Computed values

Task: estimate the MACE-MPA-0 (machine-learned potential) result for ordered SnSe0.25S0.75 [Pm-3m] (with the lattice vectors of Pb4SeS3).
Answer: lowest optical phonon frequency at Γ (imaginary shown as negative) -124.4 cm⁻¹

Task: estimate the MACE-MPA-0 (machine-learned potential) result for ScAl3O6 [R3] (under uniaxial strain of +1.2% in the [0001] direction).
Answer: lowest optical phonon frequency at Γ (imaginary shown as negative) 223.6 cm⁻¹